Task: estimate the HSE06 ΔSCF on r²SCAN geometries result for an O atom (of a hydroxyl; neighbours Zn at 2.06 Å (which has 5 O), In at 2.12 Å (6 O); H at 0.971 Å; 0.97 Å from the defect) at interstitial H (charge -1; as a hydroxyl; nearest metals In at 2.4 Å, Zn at 2.5 Å, In at 2.6 Å, Zn at 2.6 Å and Ga at 3.5 Å) in amorphous InGaZnO_x (In/Ga/Zn molar ratio 1/1/4) (remark: a learned potential made the glass; it may ionize in a larger cell; metals trap two of the electrons, and in HSE06 such forms are almost never as stable as charge +1; without the cell's charged background, about 0.2 eV higher per unit of positive charge).
Answer: O 1s XPS binding energy shift vs. the mean over O atoms in the defect-free film 0.18 eV

Q: What does HSE06 ΔSCF give for an O atom (bonded to 2 Si at 1.62 to 1.64 Å with an angle of 132°; 3.9 Å from the defect's centre; 1.7 Å into the Si from the interface) at a regular Si-Si bond with added H (charge -1; 0.5 Å into the Si from the interface) in a stack of atomistic model 3 of SiO₂ on the (001) surface of silicon (remark: atoms' shifts narrowly missed their lab check; one small model of the interface; the passivant doesn't stay bonded at the defect; the named bond stays whole, and another breaks)?
A: The O 1s BE shift vs. the same atom without the defect is -0.31 eV.

Q: What does PBEsol ΔSCF on r²SCAN+rVV10 geometries give for an O atom (bonded to H and C, and to W of the surface; donating an H bond to O) of intact adsorbed acetylacetone (enol) on adsorbate-free W (110) facet (adsorbed at an areal density of 0.88/nm²) (remark: not checked against measurements)?
A: The core-level O 1s binding-energy shift (relative to O bonded to H and C in gaseous Hacac, after adding the adsorbate-free surface's work function) is -0.89 eV.

Q: What does PBEsol ΔSCF on HSE06 geometries give for an O atom (bonded to 2 Si at 1.62 Å with an angle of 126°; 2.5 Å from the defect's centre; 2.5 Å into the amorphous SiO2 from the Si/SiO2 interface at the channel's upper face) at an O vacancy (charge 0; 2.5 Å into the amorphous SiO2 from the Si/SiO2 interface at the channel's upper face) in a stack of HfO2/SiO2 on Si(110) (remark: atoms' shifts narrowly missed their lab check; one small model of the interface)?
A: The O 1s BE shift vs. the same atom without the defect is -0.30 eV, the initial-state component of the O 1s CLS vs. the same atom in the defect-free cell is -0.14 eV and the O 1s ΔBE, final-state part (with defect minus without, same atom) is -0.16 eV.

Task: estimate the r²SCAN ΔSCF result for an O atom (bonded to 1 Ti at 2.08 Å and 3 Hf at 2.19 to 2.25 Å; 2.8 Å from the defect's centre; 2.1 Å into the monoclinic HfO2(010) from the electrode's outer plane) at an O vacancy (2.0 Å into the monoclinic HfO2(010) from the electrode's outer plane) in a stack of monoclinic HfO2(010) between TiN(001) electrodes with 3.7 more O per nm² (remark: atoms' shifts narrowly missed their lab check; one small model of the interface; includes a wider rearrangement of the stack; atoms move off their sites; the defect has rebonded away from its first site; the shift's zero is unsure by a few tenths of an eV).
Answer: ΔBE(O 1s) vs. the defect-free m-HfO₂(010) mean at 3–5.5 Å from the metal -0.15 eV

Q: What does r²SCAN ΔSCF give for an O atom (neighbours Ga at 1.85 Å (which has 4 O), Ga at 1.89 Å (4 O), In at 2.09 Å (5 O)) in amorphous InGaZnO₄ cooled from the melt at 270 K/ps (defect-free, melt-quenched sample 6) (remark: not checked against measurements; a learned potential made the glass)?
A: The O 1s XPS binding energy shift vs. the mean over O atoms in the defect-free film is 0.42 eV.

Q: What does r²SCAN ΔSCF on HSE06 geometries give for an O atom (bonded to 1 H at 0.98 Å, 1 Al at 1.97 Å and 1 In at 2.06 Å; bonded to the added H; 2.0 Å into the amorphous In3GaZn2O8 from the interface) at an O vacancy with added H (charge +3; 2.2 Å into the amorphous In3GaZn2O8 from the interface) in a stack of Al₂O₃ on In₃GaZn₂O₈ (both amorphous) (remark: atoms' shifts narrowly missed their lab check; one small model of the interface; includes a wider rearrangement of the stack; atoms move off their sites; the passivant doesn't stay bonded at the defect)?
A: The O 1s binding energy shift relative to the average inside the defect-free amorphous In₃GaZn₂O₈ is 2.45 eV.

Q: What does r²SCAN ΔSCF give for the point defect Os(Zn) in ZnO (charge +2, atom: O with 1 Os at 1.91 Å and 3 Zn at 2.06 to 2.11 Å, 1.9 Å from the defect) (remark: such values missed their lab check)?
A: The O 1s core-level shift relative to the perfect crystal is 1.71 eV, the initial-state term of ΔE_B(O 1s) (defective minus perfect crystal) is 2.01 eV and the screening contribution to the O 1s binding-energy shift with respect to the pristine crystal is -0.30 eV.